B4AlP4As (Imm2); MACE-MPA-0 (machine-learned potential) (remark: without LO-TO splitting); top optical phonon: 510 cm⁻¹
tetragonal Cs$_{2}$AuBiI$_{6}$ (P4/mmm, no. 123); revPBE; calculated band gap: 0.00 eV
rhombohedral BiInSe$_{2}$Te (R3m, no. 160); DFT-LDA (remark: doubtful: the gap is so narrow that the bands may be inverted); mean electron mass: 0.18 electron masses
orthorhombic GeSi$_{3}$ (Pmn2$_{1}$, no. 31), ε$_{biax}$ = -1.5% in the (001) plane; GFN1-xTB (tight binding) (remark: doubtful: the gap is so narrow that the bands may be inverted); hole mass (harmonic mean over directions): 0.258 m_e
ZrSSe (P3m1); DFT-LDA; calculated smallest direct gap: 1.119 eV
monoclinic MnNbSi$_{2}$ (P2$_{1}$, no. 4), uniaxial strain ε = +1.6% along [010]; DFT (PBEsol); lattice constant a: 4.725 Å; lattice constant b: 4.883 Å; lattice constant c: 4.755 Å; density: 6.180 g/cm³; mean distance to the nearest neighbour: 2.387 Å; shortest distance from Mn to its first shell of neighbours: 2.293 Å
hexagonal TaNbC$_{2}$ (P-6, no. 174), ε$_{biax}$ = -1% in the (10-10) plane; DFT (PBE); density of states within about 0.4 eV of the Fermi level: 0.531 states/eV per atom
trigonal Ca$_{3}$Zr$_{2}$HfO$_{9}$ (P-3m1, no. 164); MACE-MPA-0 (machine-learned potential); volume: 14.4 Å³ per atom
rhombohedral PbSnAs$_{2}$ (R3m, no. 160); r²SCAN+rVV10; mean electron mass: 0.37 electron masses
rhombohedral Sc$_{3}$Al$_{2}$N$_{5}$ (R-3m, no. 166), ε$_{biax}$ = +2.4% in the (0001) plane; DFT (PBE); strain normal to the (0001) plane: -0.871 %
monoclinic GaAl$_{3}$N$_{4}$ (Cm, no. 8); DFT (PBE); hole mass (harmonic mean over directions): 0.664 m_e
orthorhombic LaLuAl$_{2}$O$_{6}$ (Imm2, no. 44); SevenNet-0 (machine-learned potential); lowest optical phonon at the zone centre (negative if imaginary): -79.24 cm⁻¹
monoclinic Zr$_{2}$HfGeSi$_{2}$N$_{8}$ (Cm, no. 8); MACE-MPA-0 (machine-learned potential); lowest optical phonon at the zone centre (negative if imaginary): 62.24 cm⁻¹
rhombohedral AgBiAsI (R3m, no. 160); r²SCAN+D4; calculated band gap: 0.33 eV
orthorhombic LaBiTe$_{3}$ (Cmcm, no. 63); DFT (PBE); density: 6.643 g/cm³; mean distance to the nearest neighbour: 3.053 Å; lattice constant a: 6.055 Å; lattice constant b: 14.74 Å; lattice constant c: 8.187 Å; mean distance from the Bi site to its 3 nearest neighbours: 3.027 Å
rhombohedral Ti$_{2}$PtNiSn$_{2}$ (R3m, no. 160); DFT (PBE) (remark: doubtful); hole mass (harmonic mean over directions): 0.934 m_e